beta-molybdenum disilicide(0001) surface, film thickness 8.8 Å
functional: PET-OMAD-S (machine-learned potential)
surface energy σ: 1.93 J m-2

LiPdGa2 (Fm-3m), (110) surface, 4.4 Å film
functional: rev-vdW-DF2
remark: doubtful: it includes the strain energy of another functional's geometry
surface energy σ: 0.88 J m-2

orthorhombic HfNTi(010) surface (Cmmm, no. 65), film thickness 11.2 Å
functional: PET-OMat-S (machine-learned potential)
surface energy σ: 2.22 J m-2

trigonal LiInTe2 (lithium indium telluride) (P3m1, no. 156), (11-20) slab, film thickness 4.5 Å
functional: PET-OMat-S (machine-learned potential)
surface energy σ: 0.17 J m-2